Computed values

Within HSE06 ΔSCF on r²SCAN+rVV10 geometries, a surface Al atom (bonded to 4 O and F, and to F of the adsorbate; 1.7 Å below the adsorbate-free surface's top heavy atom) beside intact adsorbed XeF2 on Al₂O₃ (amorphous, 7.2 surface F per nm²) (adsorbate coverage of 0.90 per nm²) (remark: its lab check passed, but had no case like this; one small patch, and a learned potential made the glass; the surface is metastable, as it has a lower form; at best metastable, as a reacted form is lower) is found to have an Al 2p3/2 core-level shift with respect to the substrate line of 0.72 eV.